DFT results

Calculations on hexagonal Ge3Ti2Zr3(10-11) [P6_3/mcm, hexagonal] with r²SCAN yield a surface formation energy of 2.09 J/m2. With r2SCAN+rVV10, we obtain for Ruddlesden–Popper K2O7SrTa2 a contribution of {001} to the surface area of the equilibrium crystal shape (ECS) of 61.9 %. Calculations on α-P2Zn3 [P4_2/nmc, tetragonal] with r2SCAN+rVV10 yield a magnetization M of 0.00 μB per atom. Calculations on triclinic Ca4Co4O32P8RaSr3 [P1, triclinic] with r2SCAN+U yield a magnetization M of 0.00 μB per atom. With a hydrogen-like model (on r2SCAN+rVV10's band mass), we obtain for Ag_i in tetragonal ordered InAs0.5P0.5 [P-4m2, tetragonal] (remark: a hydrogen-like estimate) a donor ionization energy of 0.00 eV and an ionisation energy of the defect's deepest level with respect to the closer band edge of 0.00 eV. Calculations on triclinic Mo15O48PoY16 [P-1, triclinic] with r2SCAN+U yield a formation energy per atom of -2.90 eV per atom. With r²SCAN, we obtain for monoclinic Ge2O7Sc2 [P2_1/c, monoclinic] a ρ of 4.22 g/cm^3, an E_hull (compound itself excluded from the hull) of 79 meV/atom and a cohesive energy (E_coh) of 5.94 eV per atom. Calculations on Hf2Zr8ZnSb5 [I422] with GGA-PBEsol yield a volume per atom of 20.9 Å3/atom.